PBEsol ΔSCF on r²SCAN+rVV10 geometries run on bare Ru(0001) surface, surface Ru atom (bonded to 9 Ru, and to S of the adsorbate; level with the adsorbate-free surface's top heavy atom; one of 2 alike) beside intact adsorbed HexSH, surface coverage 0.99 nm⁻² (remark: its lab check passed, but had no case like this; at best metastable, as a reacted form is lower) finished: Ru 3d5/2 core-level binding energy relative to E_F (calibrated against one experimental peak) = 279.77 eV, Ru 3d5/2 binding energy shift relative to the substrate peak = -0.22 eV
r²SCAN ΔSCF on r²SCAN+rVV10 geometries run on bare RuAl (110) substrate, surface Ru atom (bonded to 6 Al and 4 Ru, and to Si and Cl of the adsorbate; 0.2 Å above the adsorbate-free surface's top heavy atom; one of 2 alike) beside reacted SiMeCl3 (split into CH3Si (on Al and Ru) and 3 × Cl (on Al and Ru)), surface coverage 1.00 nm⁻² (remark: its lab check passed, but had no case like this; its calibration, in a metal, may not carry over; other products may be lower) finished: Ru 3d5/2 core-level binding energy relative to E_F (calibrated against one experimental peak) = 279.11 eV